AM05 run on RhPSe in #198, (110) slab, 8.2 Å thick film finished: conduction band minimum below the vacuum level = 4.37 eV
HSE06 run on CaPb2Te3, film, in (010) orientation,, ≈10-Å-thick layer finished: conduction band minimum below the vacuum level = 3.21 eV
r2SCAN run on RbMgSbBr6 in #149, (11-20) slab, 3.5 Å thick film (remark: doubtful: the cell's symmetry or starting geometry may have kept it from a lower structure) finished: conduction band minimum below the vacuum level = 4.24 eV
PBEsol run on Pb3SnSe4, film, in (110) orientation,, slab thickness ca. 12 Å, Miller indices {100} in the underlying cubic lattice, Zn substitution at the outermost Sn positions finished: conduction band minimum below the vacuum level = 3.74 eV
PBEsol run on BaPb2F5I in #129, (100) slab, 12.0 Å thick film finished: conduction band minimum below the vacuum level = 3.50 eV
LDA run on BiSb3S3Te3 in #6, ultrathin sheet, 1L (remark: doubtful) finished: conduction band minimum below the vacuum level = 4.68 eV
HSE03 run on Cd4ZnS3Se2 in #8, (010) slab, 8.2 Å thick film finished: conduction band minimum below the vacuum level = 3.95 eV
HISS run on Ga5NAs4 in #44, (100) slab, 5.8 Å thick film (remark: doubtful: this k-mesh is coarse for a metal) finished: conduction band minimum below the vacuum level = 4.39 eV
HISS run on InP, film, in (100) orientation,, around 14 angstroms thick, outermost phosphorus swapped out for arsenic finished: conduction band minimum below the vacuum level = 3.71 eV
HLE16 run on BiSO3F in #11, (010) slab, 14.2 Å thick film finished: conduction band minimum below the vacuum level = 4.34 eV
HSEsol run on LaOBr, (101) film, about 14 Å thick finished: conduction band minimum below the vacuum level = 0.89 eV
r2SCAN run on CsAgTeCl6 in #149, (11-20) slab, 3.5 Å thick film finished: conduction band minimum below the vacuum level = 5.87 eV
r2SCAN run on SmSeO3Cl in #62, (010) slab, 7.1 Å thick film finished: conduction band minimum below the vacuum level = 6.16 eV
TPSS run on SrN6 in #70, (010) slab, 11.5 Å thick film finished: conduction band minimum below the vacuum level = 1.88 eV
r2SCAN run on BeCdSn2As4 in #82, (100) slab, 11.6 Å thick film finished: conduction band minimum below the vacuum level = 4.02 eV
r2SCAN+D3(BJ) run on NaIBr2 in #194, (11-20) slab, 6.9 Å thick film finished: conduction band minimum below the vacuum level = 4.35 eV